DFT results

orthorhombic INbO$_2$ (space group Pnma), p-type carriers by r²SCAN+SOC (remark: The undoped crystal's own electrons and holes change the coefficient by 10 μV/K or more up to 10¹⁸ per cm³ at 900 K, and the second set's often at heavier doping and lower temperature too. Those values hang on the gap, and on giving electrons and holes the same relaxation time. r2SCAN usually makes a gap too narrow. HSE06 gives these bands a gap of 1.67 eV) → 900 K Seebeck coefficient when doped to 1e+18 carriers per cubic centimeter 625 μV K⁻¹, 900 K Seebeck coefficient when doped to 1e+19 carriers per cubic centimeter 532 μV K⁻¹, 900 K Seebeck coefficient when doped to 1e+20 carriers per cubic centimeter 336 μV K⁻¹, 900 K Seebeck coefficient when doped to 1e+21 carriers per cubic centimeter 150 μV K⁻¹
Pt3In2 (space group P63/mmc), holes by r²SCAN+SOC (remark: The undoped crystal's own electrons and holes change the coefficient by 10 μV/K or more up to 10²¹ per cm³ at 300 K, up to 10²¹ at 600 K and up to 10²¹ at 900 K, and the second set's often at heavier doping and lower temperature too. Those values, of which some even have their sign reversed, hang on the overlap, and on giving electrons and holes the same relaxation time) → 900 K Seebeck coefficient when doped to 1e+18 carriers per cubic centimeter -8 μV K⁻¹, 900 K Seebeck coefficient when doped to 1e+19 carriers per cubic centimeter -8 μV K⁻¹, 900 K Seebeck coefficient when doped to 1e+20 carriers per cubic centimeter -6 μV K⁻¹, 900 K Seebeck coefficient when doped to 1e+21 carriers per cubic centimeter 9 μV K⁻¹
monoclinic As$_4$Ba$_2$CaIn$_2$ (space group C2/m), p-type carriers by r²SCAN+SOC (remark: The undoped crystal's own electrons and holes change the coefficient by 10 μV/K or more up to 10¹⁹ per cm³ at 600 K and up to 10¹⁹ at 900 K, and the second set's often at heavier doping and lower temperature too. Those values, of which some even have their sign reversed, hang on the gap, and on giving electrons and holes the same relaxation time. r2SCAN usually makes a gap too narrow. HSE06 gives these bands a gap of 0.76 eV) → 900 K Seebeck coefficient when doped to 1e+18 carriers per cubic centimeter -90 μV K⁻¹, 900 K Seebeck coefficient when doped to 1e+19 carriers per cubic centimeter 159 μV K⁻¹, 900 K Seebeck coefficient when doped to 1e+20 carriers per cubic centimeter 294 μV K⁻¹, 900 K Seebeck coefficient when doped to 1e+21 carriers per cubic centimeter 115 μV K⁻¹
orthorhombic GaInO$_5$Sr$_2$ (space group Cmc2$_1$), CB electrons by r²SCAN+SOC → 900 K Seebeck coefficient when doped to 1e+18 carriers per cubic centimeter -497 μV K⁻¹, 900 K Seebeck coefficient when doped to 1e+19 carriers per cubic centimeter -301 μV K⁻¹, 900 K Seebeck coefficient when doped to 1e+20 carriers per cubic centimeter -129 μV K⁻¹
rutile O$_2$Sn (space group P4$_2$/mnm), CB electrons by r²SCAN+SOC → 900 K Seebeck coefficient when doped to 1e+18 carriers per cubic centimeter -444 μV K⁻¹, 900 K Seebeck coefficient when doped to 1e+19 carriers per cubic centimeter -251 μV K⁻¹, 900 K Seebeck coefficient when doped to 1e+20 carriers per cubic centimeter -93 μV K⁻¹
rhombohedral Ba$_3$Lu$_4$O$_9$ (space group R32), CB electrons by HSE06+SOC → 900 K Seebeck coefficient when doped to 1e+18 carriers per cubic centimeter -709 μV K⁻¹, 900 K Seebeck coefficient when doped to 1e+19 carriers per cubic centimeter -511 μV K⁻¹, 900 K Seebeck coefficient when doped to 1e+20 carriers per cubic centimeter -318 μV K⁻¹, 900 K Seebeck coefficient when doped to 1e+21 carriers per cubic centimeter -144 μV K⁻¹
monoclinic Ge$_2$SSe$_3$ (space group Cm), p-type carriers by HSE06+SOC → 900 K Seebeck coefficient when doped to 1e+18 carriers per cubic centimeter 766 μV K⁻¹, 900 K Seebeck coefficient when doped to 1e+19 carriers per cubic centimeter 568 μV K⁻¹, 900 K Seebeck coefficient when doped to 1e+20 carriers per cubic centimeter 371 μV K⁻¹, 900 K Seebeck coefficient when doped to 1e+21 carriers per cubic centimeter 181 μV K⁻¹
chalcopyrite AgGaSe$_2$, CB electrons by HSE06+SOC → 900 K Seebeck coefficient when doped to 1e+18 carriers per cubic centimeter -375 μV K⁻¹, 900 K Seebeck coefficient when doped to 1e+19 carriers per cubic centimeter -190 μV K⁻¹, 900 K Seebeck coefficient when doped to 1e+20 carriers per cubic centimeter -65 μV K⁻¹
Sr3Se2S (space group P-3m1), holes by HSE06+SOC → 900 K Seebeck coefficient when doped to 1e+18 carriers per cubic centimeter 654 μV K⁻¹, 900 K Seebeck coefficient when doped to 1e+19 carriers per cubic centimeter 456 μV K⁻¹, 900 K Seebeck coefficient when doped to 1e+20 carriers per cubic centimeter 264 μV K⁻¹, 900 K Seebeck coefficient when doped to 1e+21 carriers per cubic centimeter 109 μV K⁻¹
monoclinic C$_6$H$_8$Cl$_2$N$_2$O$_2$Zn (space group Pc), CB electrons by r²SCAN+SOC (remark: The electrons are so heavy that they may hop rather than move in bands, which the calculation assumes) → 900 K Seebeck coefficient when doped to 1e+18 carriers per cubic centimeter -781 μV K⁻¹, 900 K Seebeck coefficient when doped to 1e+19 carriers per cubic centimeter -583 μV K⁻¹, 900 K Seebeck coefficient when doped to 1e+20 carriers per cubic centimeter -384 μV K⁻¹, 900 K Seebeck coefficient when doped to 1e+21 carriers per cubic centimeter -182 μV K⁻¹
hexagonal Li$_8$O$_6$Si (space group P6$_3$cm), CB electrons by r²SCAN+SOC → 900 K Seebeck coefficient when doped to 1e+18 carriers per cubic centimeter -582 μV K⁻¹, 900 K Seebeck coefficient when doped to 1e+19 carriers per cubic centimeter -385 μV K⁻¹, 900 K Seebeck coefficient when doped to 1e+20 carriers per cubic centimeter -198 μV K⁻¹, 900 K Seebeck coefficient when doped to 1e+21 carriers per cubic centimeter -58 μV K⁻¹
orthorhombic As$_3$Rb$_2$ (space group Fmmm), p-type carriers by r²SCAN+SOC (remark: The undoped crystal's own electrons and holes change the coefficient by 10 μV/K or more up to 10¹⁸ per cm³ at 600 K and up to 10¹⁹ at 900 K, and the second set's often at heavier doping and lower temperature too. Those values hang on the gap, and on giving electrons and holes the same relaxation time. r2SCAN usually makes a gap too narrow. HSE06 gives these bands a gap of 0.93 eV) → 900 K Seebeck coefficient when doped to 1e+18 carriers per cubic centimeter 178 μV K⁻¹, 900 K Seebeck coefficient when doped to 1e+19 carriers per cubic centimeter 352 μV K⁻¹, 900 K Seebeck coefficient when doped to 1e+20 carriers per cubic centimeter 220 μV K⁻¹, 900 K Seebeck coefficient when doped to 1e+21 carriers per cubic centimeter 75 μV K⁻¹
rhombohedral AlInSe$_6$Zn$_3$ (space group R3), p-type carriers by HSE06+SOC → 900 K Seebeck coefficient when doped to 1e+18 carriers per cubic centimeter 663 μV K⁻¹, 900 K Seebeck coefficient when doped to 1e+19 carriers per cubic centimeter 466 μV K⁻¹, 900 K Seebeck coefficient when doped to 1e+20 carriers per cubic centimeter 275 μV K⁻¹, 900 K Seebeck coefficient when doped to 1e+21 carriers per cubic centimeter 120 μV K⁻¹
tetragonal BrF$_4$K (space group I4/mcm), p-type carriers by HSE06+SOC (remark: The holes are so heavy that they may hop rather than move in bands, which the calculation assumes) → 900 K Seebeck coefficient when doped to 1e+18 carriers per cubic centimeter 852 μV K⁻¹, 900 K Seebeck coefficient when doped to 1e+19 carriers per cubic centimeter 653 μV K⁻¹, 900 K Seebeck coefficient when doped to 1e+20 carriers per cubic centimeter 454 μV K⁻¹, 900 K Seebeck coefficient when doped to 1e+21 carriers per cubic centimeter 252 μV K⁻¹
ErWC2 (space group Pnma), holes by r²SCAN+SOC (remark: The undoped crystal's own electrons and holes change the coefficient by 10 μV/K or more up to 10²¹ per cm³ at 300 K, up to 10²¹ at 600 K and up to 10²¹ at 900 K, and the second set's often at heavier doping and lower temperature too. Those values, of which some even have their sign reversed, hang on the overlap, and on giving electrons and holes the same relaxation time. r2SCAN can close a real gap) → 900 K Seebeck coefficient when doped to 1e+18 carriers per cubic centimeter -5 μV K⁻¹, 900 K Seebeck coefficient when doped to 1e+19 carriers per cubic centimeter -5 μV K⁻¹, 900 K Seebeck coefficient when doped to 1e+20 carriers per cubic centimeter -5 μV K⁻¹, 900 K Seebeck coefficient when doped to 1e+21 carriers per cubic centimeter -6 μV K⁻¹
In7RhGeO8 (space group F-43m), holes by HSE06+SOC → 900 K Seebeck coefficient when doped to 1e+18 carriers per cubic centimeter 878 μV K⁻¹, 900 K Seebeck coefficient when doped to 1e+19 carriers per cubic centimeter 681 μV K⁻¹, 900 K Seebeck coefficient when doped to 1e+20 carriers per cubic centimeter 482 μV K⁻¹, 900 K Seebeck coefficient when doped to 1e+21 carriers per cubic centimeter 281 μV K⁻¹